Computed values

HSE run on CsSrTmBr₆ in P312 (remark: 4f levels left out) finished: theoretical band gap = 6.04 eV
r2SCAN+rVV10 run on CsKAu₂Te₂ in P3̄m1 finished: wavelength of the dip in reflectivity = 670 nm, R_min at the reflectivity dip = 23 %